Simulation summary

DFT-PBE run on CuAu-I-type GaSb0.5As0.5, (001)-plane biaxial strain: -0.5% finished: V/N = 26.7 Å³/atom